Computed values

According to HSE06 ΔSCF on r²SCAN geometries, a pair made of a F-for-O substitution and a La-for-Hf substitution (F(O)–La(Hf)) in baddeleyite-type HfO2 (charge 0, on the O site with 3 Hf at 2.04 to 2.14 Å, atom: F with 2 Hf at 2.17 Å, 1 La at 2.46 Å and 6 O at 2.62 to 2.75 Å, part of the defect) (remark: such values missed their lab check, which had only other elements) has a core-level F 1s binding-energy shift (relative to F on O's site at charge +1) of -0.54 eV.